Computed values

According to transition-state theory on HSE06-D3(BJ)//r2SCAN+rVV10, the reaction O-[C3H9Si]* + LaCp3 → O-La(C5H5)2* + [C3H9Si]C5H5 (LaCp3 = tris(cyclopentadienyl)lanthanum) at a full inhibitor layer of (dimethylamino)trimethylsilane (bound by SiMe3(NMe2) + H* → SiC3H9* + C2H7N; 2.5 per nm²), less one molecule per cell, on amorphous HfO2 with 6.7 OH per nm² (1.19 nm² cell, gas at 10 Pa) (remark: not checked against measurements; a spectator ligand has slipped on or left its metal; one patch of a glass that a learned potential made; with estimated vibrations) has a log₁₀ of the net reaction rate per surface site (s⁻¹) at 150 °C, side reactions ignored of -18.1, a log₁₀ of the net reaction rate per surface site (s⁻¹) at 250 °C, side reactions ignored of -13.2 and a log₁₀ of the net reaction rate per surface site (s⁻¹) at 350 °C, side reactions ignored of -11.4.
According to transition-state theory on rev-vdW-DF2//r2SCAN+rVV10, the reaction C3H4F3S* → C3H3F3 + SH* at a full inhibitor layer of CF3C2H4SH (bound by CF3C2H4SH → C3H4SF3* + ½ H2; 5.7 per nm²) on clean Ru(0001) surface (in-plane cell area 1.57 nm²) (remark: r2SCAN+rVV10 missed its lab check on layers' densities and losses; the loss may only thin the layer; with estimated vibrations) has a log₁₀ of the net reaction rate per surface site (s⁻¹) at 150 °C, side reactions ignored of -8.6, a log₁₀ of the net reaction rate per surface site (s⁻¹) at 250 °C, side reactions ignored of -4.5, a log₁₀ of the net reaction rate per surface site (s⁻¹) at 350 °C, side reactions ignored of -1.6 and a log₁₀ of the net reaction rate per surface site (s⁻¹) at 450 °C, side reactions ignored of 0.4.